Simulation summary

* gas-phase dissociative ionization e⁻ + ZnEt(NMe2) → Zn(NMe2)⁺ + C2H5 + 2 e⁻: PBE0-D3(BJ)//ωB97X-D3(BJ) (remark: not checked against measurements) thermochemical threshold at 0 K 9.99 eV
* polar orthorhombic (Pca21) Hf₀.₅Zr₀.₅O₂ with Ta on 3.12% of the cation sites and N on 1.56% of the anion sites, cell and ions relaxed to zero stress, single Zr₁₆Hf₁₅TaO₆₃N SQS cell, single-domain state, 1 along the long axis, 3 along P measured from the fluorite phase: r2SCAN+rVV10 (remark: not checked against measurements) piezoelectric stress constant e33 -1.48 C m⁻², piezoelectric stress constant e31 -1.73 C m⁻², piezoelectric stress constant e32 -1.69 C m⁻², piezoelectric stress constant e15 -0.28 C m⁻², piezoelectric stress constant e24 0.71 C m⁻²